| crystal | space group | functional | result |
|---|---|---|---|
| AuGa4S7 | Pmn21 | r2SCAN+rVV10 | volume 24.1 Å³ per atom |
| trigonal ordered Hg1.5Cd1.5SbBr3 | P-3m1 | r2SCAN+rVV10 | mean Bader charge (Hg) 0.12 e; mean Bader charge (Cd) 0.93 e; mean Bader charge (Sb) 0.17 e; mean Bader charge (Br) -0.58 e |
| tetragonal ordered Ta1.5Nb0.5Se | P4mm | r2SCAN+rVV10 | states at the Fermi level 0.58 per eV per atom |
| BaV2(P2O7)2 | P-1 | HSE | calculated band gap 3.24 eV |
| Ni13Pt3 | Amm2 | r²SCAN | mean Bader charge (Ni) 0.14 e; mean Bader charge (Pt) -0.61 e |
| Ag4Au4In3 | Immm | r²SCAN | mean Bader basin volume (Ag) 17.5 Å³; mean Bader basin volume (Au) 21.6 Å³; mean Bader basin volume (In) 17.0 Å³ |
| monoclinic FrTiSe2 | C2/c | r2SCAN+rVV10 | distance to the next valence band of its spin 0.01 eV |
| tetragonal CaAgZnGa2 | I-4m2 | r²SCAN | resistivity times mean free path along worst axis 11.6 ×10⁻¹⁶ Ω m² |
| HoRhZn | Pnma | r²SCAN | elastic constant (C44) 52.3 GPa; elastic constant (C55) 33.2 GPa; elastic constant (C66) 31.7 GPa |
| monoclinic NaRuO(AsO4) | C2/c | r2SCAN shifted to the HSE06 gap | refractive index at long wavelengths 2.42; electronic permittivity 5.87; refractive index at 589 nm 2.87; birefringence at long wavelengths 1.141; birefringence at 589 nm 1.951; onset of direct absorption at 1 per μm 2.47 eV |
| MoMnIr6 | P4/mmm | r²SCAN | shear modulus 208 GPa; Young's modulus 513 GPa; Poisson ratio 0.24; density 19 g/cm³; hydrostatic bulk modulus 324 GPa; universal anisotropy index 0.37 |
| HfZrNi4 | F-43m | r²SCAN | mean Bader charge (Hf) 1.43 e; mean Bader charge (Zr) 1.46 e; mean Bader charge (Ni) -0.72 e |